Crystal; Symmetry; Method; Remark; Top optical phonon [cm⁻¹]
tetragonal Co2YP2; I4/mmm; DFT (LDA); without LO-TO splitting; 399